Computed values

RuSi (No. 221), vacancy-assisted Au migration, on Si's site, paired with a vacancy of Si
functional: PBEsol on r2SCAN geometries
remark: not checked against measurements; activation energies built on it missed their lab check
3D migration barrier: 2.32 eV
highest saddle-point energy for solute jumps, relative to the most stable solute–vacancy pair: 2.32 eV